Computed values

formula & method & remark & formation energy (against CH4(g) and H2(g)) [eV] \\
\hline
CH3C(C)CHC(C)CH2 adsorbed on Ru(10-15) & RPBE//rev-vdW-DF2 & the same calculation in rev-vdW-DF2 missed its lab check & 7.06 \\